Computed values

Q: What does rev-vdW-DF2 give for Ge4SSe2Te (Pm) (-2.25% uniaxial strain along [010])?
A: The electron band mass is 0.26 m_0.

Task: estimate the PBE result for CsCu2I3 (Cmcm) (+2.25% biaxial strain in the (010) plane, other dimensions held).
Answer: electron band mass 0.27 m_0

Task: estimate the PBEsol result for LiBO2 (P21/c) (-2.25% uniaxial strain along [001], other dimensions held).
Answer: electron band mass 0.62 m_0

Q: What does PBEsol give for cubic Pb₂LaNbO₆ (Fm3̄m, no. 225)?
A: The electron band mass is 0.28 m_0.

Q: What does PBEsol give for monoclinic ScAl₇N₈ (Cm, no. 8) (+3% [100]/[001] shear strain)?
A: The electron band mass is 0.31 m_0.

Task: estimate the rev-vdW-DF2 result for trigonal Mg₄GeSiO₈ (P3m1, no. 156) (-1.6% uniaxial strain parallel to [0001]).
Answer: electron band mass 0.41 m_0

Q: What does PBE give for orthorhombic Cd₄Se₂STe (Pmm2, no. 25) (+3% strain along [100], no Poisson relaxation)?
A: The electron band mass is 0.05 m_0.

Q: What does LDA give for hexagonal B₂NP (P6̄m2, no. 187)?
A: The electron band mass is 0.08 m_0.

Q: What does PBE+D3(BJ)-ATM give for hexagonal KSrCO₃F (P6̄m2, no. 187) (+4.5% uniaxial strain parallel to [0001])?
A: The electron band mass is 0.62 m_0.

Q: What does PBEsol give for SnMgSiGeN4 (Cm) (+2% biaxial strain in the (001) plane)?
A: The electron band mass is 0.61 m_0.

Q: What does PBEsol give for vacancy-ordered double perovskite K₂PtBr₆ (Fm3̄m, no. 225) (under an applied pressure of 2 GPa)?
A: The electron band mass is 0.36 m_0.

Task: estimate the AM05 result for orthorhombic Ag₂PbGeTe₄ (Ama2, no. 40) (under biaxial strain of -2.4% in the (001) plane, other dimensions fixed) (remark: doubtful: the gap is so narrow that the bands may be inverted).
Answer: electron band mass 0.31 m_0